- dissociation of adsorbed cyclo[C(CHCH₂)CHCHCHCH] into cyclo[C(CHCH)CHCHCHCH]* and H* on Ru(0001): optB88-vdW//rev-vdW-DF2 (remark: not checked against measurements) surface reaction energy ΔE, each adsorbate in its own cell -0.10 eV
- clean Mo(110), reaction [O]* + Mo(CO)6 → [O]Mo(CO)5* + CO at a full inhibitor layer of CF3COOH (bound by CF3COOH → C2OF3* + O* + ½ H2; 3.9 per nm²), less one molecule per cell,, 1.54 nm² supercell: r²SCAN+rVV10 (remark: not checked against measurements) reaction energy from the separated reactants to the adsorbed products -0.18 eV, reaction energy to the fully separated products, referenced to the separated reactants 0.46 eV